compound, symmetry, functional, bulk modulus B_0 [GPa]
V3Te (vanadium telluride), "Pm-3m, #221", DFT-PBEsol, 184
MgYSn2, P4/mmm, HSEsol, 64
intermetallic Au6MgAl, "Fm-3m, #225", EAM (force field), 138
CNTi3W, "Imm2, #44", DFT-PBEsol, 207
intermetallic TiNbCo10, "C2/m, #12", DFT-PBEsol, 229
K2PbS3SeTh, "Pm, #6", DFT-PBEsol, 38
LiNSSr2, "P4/mmm, #123", DFT-PBEsol, 57
Zr2NbSb, Ama2, SevenNet-0 (machine-learned potential), 123